Computed values

Crystal	Symmetry	Case	Theory	Remark	Result
Ag2AlAsS4	P1	-	LC-ωPBE	-	calculated width of the largest electronic gap close to EF 7.200 eV; calculated HOMO-LUMO gap 7.200 eV
NiCu	I4_1/amd, no. 141	(001)-oriented surface, 15.7 Å thick film	r2SCAN	doubtful	surface energy γ 2.08 J/m2
ZrTi5	P-62m, no. 189	(10-10)-oriented surface, 13.3 Å thick film	BEEF-vdW	doubtful: it includes the strain energy of another functional's geometry	surface energy γ 2.06 J/m2
Hg2Zn2S3Se	Pm, no. 6	-	GW (G₀W₀@r2SCAN)	-	calculated width of the largest electronic gap close to EF 1.039 eV; calculated HOMO-LUMO gap 1.039 eV